First-principles data

Calculations on GaAl3P2Sb2 (Cm) with hybrid DFT (HSE06) yield an incompressibility of 69 GPa.
Calculations on the point defect Fe_Ni in palladium nickel germanide (PdNi2Ge4) (R-3m) (substituted fraction x = 1/8) with DFT (r2SCAN) yield a unit-cell parameter a of 3.794 Å, a unit-cell parameter c of 25.55 Å, a ⟨d⟩ from the doped site to its 8 NNs of 2.428 Å and a relative variation of the volume per atom of -0.191 %.
Calculations on the (101) face of scandium silicide (Sc5Si3) (I4/mcm) (9.5 Å thick film) with MACE-MPA-0 (machine-learned potential) yield a surface formation energy of 1.25 J/m².
Calculations on tin telluride (Sn5Te6) (C2/m) with rVV10 yield a N(E) within ~0.4 eV of EF of 0.530 states/eV per atom.
With DFT (r2SCAN), we obtain for HfTi2C2N (P3m1) an enthalpy of formation of -1.37 eV atom⁻¹.
Calculations on a sheet of PtSnNb2S8 (Pm) (2 layers) with mBEEF yield a vacuum work function of 6.16 eV.
Calculations on Zr4Ir4Si3Ge (Pm) with SevenNet-0 (machine-learned potential) yield a shear sound speed (polycrystalline) of 1.989 km s⁻¹ and a Debye temperature from elastic constants of 262.6 K.
With DFT (PBEsol), we obtain for a neutral In vacancy (next to 2 As and 2 Sb) in In2Ga3AsSb4 (Imm2) (30-atom cell, from the pure elements) an energy of formation of 2.27 eV.